Simulation summary

Formula & Symmetry & Method & Result \\
\hline
PbAgO2 & P4/mmm & DFT-PBEsol & single-crystal elastic constant C13 56.34 GPa; single-crystal elastic constant C33 120.1 GPa; single-crystal elastic constant C44 20.53 GPa; Poisson's ratio (Hill) 0.340; polycrystalline longitudinal sound velocity 4.121 km/s; polycrystalline transverse sound velocity 2.031 km/s \\
Ir2Au & I4/mmm & DFT-PBEsol & single-crystal elastic constant C13 212.0 GPa; single-crystal elastic constant C33 335.9 GPa; single-crystal elastic constant C44 104.9 GPa; intraband plasma frequency ω_p (isotropic average) 5.912 eV; ω_p (basal plane) 5.942 eV; unscreened plasma frequency along c 5.852 eV \\
Mo3Te5Se & R3 & r2SCAN+rVV10 & single-crystal elastic constant C13 18.54 GPa; single-crystal elastic constant C33 31.10 GPa; single-crystal elastic constant C44 11.33 GPa; Poisson's ratio (Hill) 0.246 \\
WIr2Ni & P4/mmm & DFT-PBEsol & single-crystal elastic constant C13 261.1 GPa; single-crystal elastic constant C33 507.6 GPa; single-crystal elastic constant C44 158.2 GPa; Poisson's ratio (Hill) 0.307; polycrystalline longitudinal sound velocity 5.293 km/s; polycrystalline transverse sound velocity 2.793 km/s \\
BaSn2Te3 & P-3m1 & DFT-PBEsol & single-crystal elastic constant C13 33.55 GPa; single-crystal elastic constant C33 63.42 GPa; single-crystal elastic constant C44 38.96 GPa; Poisson's ratio (Hill) 0.262; polycrystalline longitudinal sound velocity 3.441 km/s; polycrystalline transverse sound velocity 1.953 km/s \\
La2AsS & P4/mmm & DFT-PBEsol & single-crystal elastic constant C13 22.35 GPa; single-crystal elastic constant C33 200.7 GPa; single-crystal elastic constant C44 27.75 GPa; Poisson's ratio (Hill) 0.265; polycrystalline longitudinal sound velocity 4.815 km/s; polycrystalline transverse sound velocity 2.723 km/s \\
RbYIn2Cl6 & R3 & DFT-PBEsol & single-crystal elastic constant C13 11.26 GPa; single-crystal elastic constant C33 12.00 GPa; single-crystal elastic constant C44 5.25 GPa; Poisson's ratio (Hill) 0.404; polycrystalline longitudinal sound velocity 2.419 km/s; polycrystalline transverse sound velocity 0.970 km/s \\
Ga2TeS & P63mc & rVV10 & single-crystal elastic constant C13 12.59 GPa; single-crystal elastic constant C33 39.79 GPa; single-crystal elastic constant C44 7.37 GPa; Poisson's ratio (Hill) 0.281 \\
Ba2Ca2As2O & I4/mmm & DFT-PBEsol & single-crystal elastic constant C13 22.22 GPa; single-crystal elastic constant C33 86.88 GPa; single-crystal elastic constant C44 23.23 GPa; Poisson's ratio (Hill) 0.230; polycrystalline longitudinal sound velocity 4.455 km/s; polycrystalline transverse sound velocity 2.639 km/s \\
ZnBe4SSe4 & I-4m2 & DFT-PBEsol & single-crystal elastic constant C13 56.86 GPa; single-crystal elastic constant C33 127.3 GPa; single-crystal elastic constant C44 59.99 GPa; Poisson's ratio (Hill) 0.247; polycrystalline longitudinal sound velocity 5.776 km/s; polycrystalline transverse sound velocity 3.346 km/s \\
Fr2AsIBr4 & I4mm & DFT-HSE06 & single-crystal elastic constant C13 6.05 GPa; single-crystal elastic constant C33 12.57 GPa; single-crystal elastic constant C44 5.30 GPa; Poisson's ratio (Hill) 0.267; polycrystalline longitudinal sound velocity 1.771 km/s; polycrystalline transverse sound velocity 0.999 km/s \\
Pt2CuZn & P4/mmm & DFT-PBEsol & single-crystal elastic constant C13 192.5 GPa; single-crystal elastic constant C33 230.7 GPa; single-crystal elastic constant C44 98.56 GPa; intraband plasma frequency ω_p (isotropic average) 6.468 eV; ω_p (basal plane) 6.244 eV; unscreened plasma frequency along c 6.895 eV \\
TaNi & P4/nmm & DFT-PBEsol & single-crystal elastic constant C13 180.9 GPa; single-crystal elastic constant C33 343.1 GPa; single-crystal elastic constant C44 110.6 GPa; intraband plasma frequency ω_p (isotropic average) 4.886 eV; ω_p (basal plane) 5.217 eV; unscreened plasma frequency along c 4.147 eV \\
InGa4AlP6 & P3m1 & DFT-PBEsol & single-crystal elastic constant C13 37.77 GPa; single-crystal elastic constant C33 177.8 GPa; single-crystal elastic constant C44 36.92 GPa; Poisson's ratio (Hill) 0.261; Vickers hardness (empirical model) 6.938 GPa; polycrystalline longitudinal sound velocity 5.965 km/s \\
NaLi2YP2 & P-3m1 & DFT-PBEsol & single-crystal elastic constant C13 23.01 GPa; single-crystal elastic constant C33 53.94 GPa; single-crystal elastic constant C44 54.49 GPa; Poisson's ratio (Hill) 0.133; polycrystalline longitudinal sound velocity 6.051 km/s; polycrystalline transverse sound velocity 3.938 km/s \\
Au2CdI4 & P-42m & DFT-PBEsol & single-crystal elastic constant C13 15.38 GPa; single-crystal elastic constant C33 21.28 GPa; single-crystal elastic constant C44 8.79 GPa; Poisson's ratio (Hill) 0.344; polycrystalline longitudinal sound velocity 1.957 km/s; polycrystalline transverse sound velocity 0.955 km/s \\